Simulation summary

formula, symmetry, case, theory, calculated band gap E_g [eV]
Zr4S7Se, "R3m, No. 160", -, PBE0@PBE, 1.97
Ga2GeSiO7, "Cm, No. 8", with the lattice vectors of In2GeSiO7, HSE06@PBE, 3.30